DFT results

With rVV10, we obtain for NaCl-type barium sulphide an elastic tensor component C33 of 103 GPa, an elastic tensor component C44 of 18.0 GPa and an elastic tensor component C66 of 18.0 GPa.